DFT results

- PtSnS in Pca21, #29: DFT-r2SCAN mean electron effective mass 0.22 electron masses
- SrSiAs2 in I-42d, #122: mBEEF mean electron effective mass 0.41 electron masses
- MgLu2SiO6 in R-3, #148: AM05 mean electron effective mass 0.41 electron masses
- ordered Mg0.5Hg0.5GeAs2 in I-4, #82: r2SCAN+D3(BJ) mean electron effective mass 0.04 electron masses
- BaNbSbO6 in Cm, #8: DFT (LDA) mean electron effective mass 0.72 electron masses
- CuCNSe in P63mc, #186: DFT-r2SCAN (remark: doubtful) mean electron effective mass 0.54 electron masses
- magnesium tantalate in C2/m, #12: DFT-HSE06 (remark: doubtful) mean electron effective mass 1.46 electron masses
- copper antimony ditelluride in Pnma, #62: PBEsol+D3(BJ) mean electron effective mass 0.33 electron masses
- ordered Zn0.8Hg0.2Se0.2Te0.8 in I-4, #82: DFT-PBEsol mean electron effective mass 0.06 electron masses
- Ag2CdSiSSe3 in Cm: HSE12 mean electron effective mass 0.17 electron masses
- Cd2Mg3ZnTe6 in P1, #1: PBEsol+D3 mean electron effective mass 0.13 electron masses
- NaAlZrO4 in I-4, #82: TM mean electron effective mass 0.60 electron masses